First-principles data

A (11-20)-oriented surface of MgSnN2 [#156] (6.9 Å film) was studied in PBE, where its conduction band minimum below the vacuum level equals 4.7 eV.
Within HSE06@PBE, the (11-20) surface of CuPt-ordered InGaP2 [R3m] (8.0 Å film) is found to have a conduction band minimum below the vacuum level of 3.7 eV.
Within LDA, a (11-20)-oriented surface of GaAlAsBi [#160] (12.6 Å film) is found to have a conduction band minimum below the vacuum level of 4.3 eV.
Within HSE06@PBE, a (10-10)-oriented surface of wurtzite GaP (10.0 Å film) is found to have a conduction band minimum below the vacuum level of 3.5 eV. In the lab, GaP (cubic, F-43m) shows an electron affinity of 4 eV.
A (11-20)-oriented surface of ordered Cd0.25Zn0.75O [#156] (8.2 Å film) was studied in LDA, where its conduction band minimum below the vacuum level equals 5.3 eV.
Within PBEsol+D3, the (10-10) surface of wurtzite MgSe [P63mc] (14.6 Å film) is found to have a conduction band minimum below the vacuum level of 3.7 eV.
A (11-20)-oriented surface of wurtzite AlSb [#186] (6.5 Å film) was studied in PBEsol, where its conduction band minimum below the vacuum level equals 4.5 eV. In the lab, AlSb (zincblende, F-43m) shows an electron affinity of 3.65 eV.
A free-standing 2D crystal of ordered Mg0.5Cd0.5Cl2 [#12] (2 layers) was studied in optB86b-vdW, where its conduction band minimum below the vacuum level equals 4.0 eV.
The (11-20) surface of AlBNP [P3m1] (6.3 Å film) was studied in PBE, where its conduction band minimum below the vacuum level equals 3.4 eV.
Within HSE06, a (100)-oriented surface of ZrGeO4 [#119] (5.7 Å film) is found to have a conduction band minimum below the vacuum level of 3.2 eV.
Within AM05, a (110)-oriented surface of β-Lu2Si2O7 (15.9 Å film) is found to have a conduction band minimum below the vacuum level of 2.2 eV.
A free-standing 2D crystal of GeSb2Te4 [#160] (1 layer) was studied in LDA (remark: doubtful), where its conduction band minimum below the vacuum level equals 4.4 eV.